First-principles data

| compound | symmetry | case | functional | remark | work function φ [eV] |
|---|---|---|---|---|---|
| LiTaRuSi | F-43m | (110) surface, 19.1 Å film | DFT-PBEsol | - | 3.71 |
| V2Pt intermetallic | #139 | (1 1 0) facet, 9.3 Å slab | DFT-HSE06 | - | 4.38 |
| Al3B2As5 | #44 | (1 0 0) facet, 5.6 Å slab | PBEsol+D3 | - | 5.08 |
| Mg5Zn intermetallic | #123 | (1 1 0) facet, 8.9 Å slab | DFT (LDA) | - | 3.88 |
| TiIr2Ga intermetallic | #139 | (1 0 0) facet, 8.1 Å slab | DFT-r2SCAN | - | 4.54 |
| TeSe2 | - | Ga_Te in a sheet, 1 out of 16 | DFT-PBEsol | - | 5.53 |
| Au3Ag3Al2 intermetallic | #189 | (10-10) facet, 6.3 Å slab | DFT-HSE06 | doubtful | 4.49 |
| Pd2Bi intermetallic | #36 | (0 1 0) facet, 18.2 Å slab | MS-B86bl | - | 4.20 |
| Ir5Rh4 | I4/mmm | (100) surface, 12.1 Å film | DFT-HSE06 | - | 4.51 |
| CaMgAuAl intermetallic | #12 | (0 0 1) facet, 22.7 Å slab | optPBE-vdW | - | 3.46 |
| tantalum silicide (Ta2Si) | #62 | (1 0 0) facet, 16.8 Å slab | r²SCAN+SOC | - | 3.73 |
| MnPtCuAl intermetallic | #216 | (1 1 0) facet, 8.5 Å slab | DFT-PBEsol | - | 4.65 |
| barium strontium rhodium oxide (BaSr2RhO5) | #71 | (0 1 0) facet, 11.9 Å slab | r²SCAN+D3(BJ)-ATM | - | 3.87 |
| CrMoCN | #156 | (11-20) facet, 5.6 Å slab | DFT-r2SCAN | - | 4.18 |
| VIr3 intermetallic | #194 | (0001) facet, 6.5 Å slab | DFT-r2SCAN | - | 5.40 |
| La2Pd6Al intermetallic | #164 | (10-10) facet, 5.0 Å slab | DFT-r2SCAN | - | 3.61 |
| Ta2CSb2 | #166 | two-dimensional structure, thickness 1 layer | r²SCAN+D3(BJ) | doubtful | 4.49 |
| RuRhCoAl3 intermetallic | #156 | (11-20) facet, 4.1 Å slab | r²SCAN+rVV10 | - | 4.83 |
| ThSb | - | (110) film, about 11 Å thick, with La for the outermost Th | DFT-PBEsol | - | 3.72 |
| Mg5HfAg4 | P4/mmm | (110) surface, 6.7 Å film | DFT-HSE06 | - | 3.80 |
| calcium cobalt arsenide (CaCo4As2) | #136 | (1 0 0) facet, 14.4 Å slab | DFT-HSE06 | - | 4.56 |
| Zr3CP | #63 | (1 0 0) facet, 3.4 Å slab | DFT-r2SCAN | - | 3.07 |
| barium indium oxide (Ba4InO) | #88 | (0 0 1) facet, 4.5 Å slab | DFT-PBEsol | - | 2.23 |
| YRu2CP | #63 | (1 0 0) facet, 3.7 Å slab | r²SCAN+SOC | - | 4.17 |
| cesium sodium titanium bromide (Cs2NaTiBr6) | - | (110) slab, ca. 8 Å thick, outermost bromine exchanged for iodine | DFT-PBEsol | - | 4.12 |
| Rh3BSn | #127 | (1 0 0) facet, 11.4 Å slab | DFT-PBEsol | - | 4.37 |
| hafnium sulfide (Hf2S) | #194 | (11-20) facet, 10.0 Å slab | DFT-HSE06 | - | 3.31 |
| VAu3 | P4/nmm | (101) surface, 9.1 Å film | r²SCAN+SOC | - | 4.81 |
| HfVS2Se2 | - | In_V in a sheet, 1 out of 6 | DFT-HSE06 | - | 6.38 |
| tantalum tungsten nitride (TaWN) | #129 | (1 0 0) facet, 4.6 Å slab | DFT-r2SCAN | - | 4.16 |
| PdNiF2 | R-3m | (11-20) surface, 4.3 Å film | DFT-PBEsol | - | 4.42 |
| Ta8Zn intermetallic | - | (110) slab, ca. 14 Å thick, outermost tantalum exchanged for niobium | vdW-DF3-opt2 | - | 4.84 |